Compound, Case, Theory, Remark, Share of the named motion in the band [%]
low-cristobalite SiO2(101) (single-silanol coverage: 4.9 nm⁻²), "band of the Hf-O stretch of OH bonded to Hf (mixed with the motion of the slab's own bonds; the highest in wavenumber of 3 such; one mode per cell) at the reacting site before the step Hf-O-H* + HfCl4 → Hf-O-HfCl3* + HCl (earlier: HfCl4 binds at O-H and loses Cl as HCl, then H2O replaces the grafted group's Cl with OH, releasing HCl (three times)), computational cell 1.6 nm² in area", r²SCAN+rVV10, "less sure, as it couples to atoms that were held", 65
"OH/H-terminated Ge(100)-(2×1) (one of each per dimer, all OH on the same side of the dimer row)", "band of the torsion of CH3 bonded to C (mixed with the skeletal bend at N bonded to two C and Hf; 2 modes per cell) at the reacting site after the step O-H* + Hf(NEtMe)4 → O-Hf(NEtMe)3* + HNEtMe, computational cell 1.3 nm² in area", r²SCAN+rVV10, the product may have lower forms, 28
hydroxyl-terminated α-Al2O3(0001) (15.3 μ-OH/nm²), "band of the bend of OH bonded to two Al (the 4th highest in wavenumber of 4 such; 3 modes per cell) at the reacting site after the step O-H* + Hf(MeCp)2Me(OMe) → O-Hf(MeCp)2(OMe)* + CH4, computational cell 1.4 nm² in area", r²SCAN+rVV10, "the product may have lower forms; less sure, as it couples to atoms that were held", 27
hydrogen-terminated Si(001) 2×1 surface, "band of the twist of BH2 bonded to Ge and Si (mixed with the Ge-B stretch of BH2 bonded to Ge and Si; the lower in wavenumber of 2 such; one mode per cell) at the reacting site after the step BH3(g) + H* → BH2* + H2(g) (at a surface Ge atom next to Si), computational cell 2.4 nm² in area", r²SCAN+rVV10, the product may have lower forms, 43